DFT results

* hydroxylated α-Al2O3(0001) with a bridging OH density of 15.3 nm⁻², band of the antisymmetric Mo-F stretch of F bonded to Mo (mixed with the bend of OH bonded to two Al; 2 modes per cell) at the reacting site before the step O-H* + O-MoF5* → (O)2MoF4* + HF (earlier: MoF6 binds at O-H and loses F as HF), 1.4 nm² cell: rev-vdW-DF2 (remark: not checked against measurements; less sure, as it couples to atoms that were held) absolute IR intensity A per cell (E-field perpendicular to the surface) 30 km/mol
* AlHI2* → AlI2* + H* on the Al-terminated Al3Ti(110) surface: harmonic transition-state theory on RPBE//rev-vdW-DF2 log10 of the forward rate constant in s⁻¹ at 200 °C 9.7, log10 of the forward rate constant in s⁻¹ at 300 °C 10.4, log10 of the forward rate constant in s⁻¹ at 400 °C 10.8, log10 of the reverse reaction rate per site in s⁻¹ at unit coverages and 300 °C 10.7, log10 of the probability of reaction per surface impingement from the gas at 300 °C 0.0
* monoclinic CuAl (C2/m), 0.2 at.% excess Al, cell with β = 125°: PBEsol + dilute-defect thermodynamics (remark: the same calculation in r2SCAN missed its lab check on diffusion in compounds) effective activation energy for Al vacancy-mediated diffusion along the a axis at 300 °C (formation + migration) 2.21 eV, effective activation energy for Cu vacancy-mediated diffusion along the a axis at 300 °C (formation + migration) 1.43 eV, Q_eff (E_f + E_m) for diffusion via Al interstitials, ∥ a, 300 °C 1.77 eV, Q_eff (E_f + E_m) for diffusion via Cu interstitials, ∥ a, 300 °C 2.39 eV
* indium gallium oxide (amorphous, 3 In per 1 Ga), Ga atom (bonded to 5 O at 1.92 to 2.04 Å), defect-free, quenched sample 1: r2SCAN with semicore states (remark: such values missed their lab check; a learned potential made the glass) ⁷¹Ga C_Q 17.8 MHz
* a-InGaZnO4 cooled at a rate of 3 × 10¹² K/s, Zn atom (bonded to 4 O; 3.92 Å from the defect) at an O vacancy (charge 0; the missing O was bonded to 1 In, 1 Ga and 2 Zn; nearest metals Ga at 1.7 Å, Zn at 1.7 Å, In at 2.6 Å, Zn at 2.8 Å and Ga at 3.7 Å): r2SCAN meta-GGA (remark: not checked against measurements; a learned potential made the glass; with the core hole its sign may differ) ΔE_B(Zn 1s, initial state) with respect to the pristine-film Zn average 0.18 eV, initial-state chemical shift of the Zn 1s XPS binding energy from the same atom's defect-free value 0.04 eV
* deprotonation of [SbCl2(OH)(H2O)] to [SbCl2(OH)2]⁻ and H⁺ in aqueous solution: r2SCAN-D4/SMD//B3LYP-D4 with 12 explicit outer waters (remark: the same calculation in ωB97M-V/SMD missed its lab check; the method's mean absolute error on like measurements is 2.6 log units) pK_a at 25 °C -0.4
* α-cristobalite SiO2(101) with single silanols (one OH per surface Si) at 4.9 per nm², reaction O-H* + SiH2I2 → O-SiH2I* + HI (first ligand exchange), 1.63 nm² cell: ωB97M-V//r2SCAN+rVV10 with a CCSD(T) cluster correction (remark: r2SCAN+rVV10 missed its lab check on barriers) activation barrier from the adsorbed state 0.81 eV, ΔE_TS with reactants at infinite separation as reference 0.26 eV, reverse barrier from the adsorbed products 1.00 eV, maximum uphill energy along the full pathway through desorption, from any state to any later one 0.81 eV
* IrCl* dissociation to Ir* + Cl* at the Al/Ir-terminated IrAl(110) surface: RPBE//rev-vdW-DF2 (remark: this method puts whole depositions too far uphill) reaction energy relative to isolated adsorbed species, without coadsorbate interactions 0.74 eV
* monoclinic HfO2, space group P21/c, doped with antimony (18.8% of cation sites) and containing 4.69% compensating oxygen vacancies, stress-free, one quasi-random Hf26Sb6O61 cell: HSE06 on r2SCAN+rVV10 geometries (remark: not checked against measurements) calculated bandgap energy (counting any defect levels) 2.8 eV
* β-Si3N4(0001) with 6.0 F and 6.0 NH per nm², F atom (bonded to N of the surface) of reacted F2 (split into F (on N) and F (on Si)), coverage 0.67 per nm²: r2SCAN on r2SCAN+rVV10 geometries (remark: other products may be lower; less sure, as electrons probably drifted into a level that the hole pulls down) Bader charge of F with the core hole (hole charge included) 0.06 e, extra electrons in the adsorbate's Bader volumes with the core hole relative to the ground state (overestimate of charge transfer) 0.49
* amorphous In-Zn oxide (In:Zn = 5:1), In atom (bonded to 5 O at 2.09 to 2.19 Å), defect-free, quenched sample 2: LAK on r2SCAN geometries (remark: such values missed their lab check, which had only other elements; a learned potential made the glass) ¹¹⁵In C_Q 236 MHz
* pyrite-type silicon diphosphide (Pa-3), r2SCAN structure: HSE06 + Boltzmann transport with a constant mean free path (remark: the same calculation in r2SCAN missed its lab check; the mean Hall coefficient's sign depends on the scattering that is assumed) ordinary Hall coefficient for ω_cτ ≪ 1 at 295 K (R_H < 0 for electrons) 17.8 ×10⁻¹⁰ m³/C